{"compound": "gaseous CdH", "system": "name: cadmium monohydride", "method": "ωB97X-D3(BJ)", "Cd-H internuclear distance [angstrom]": 1.761}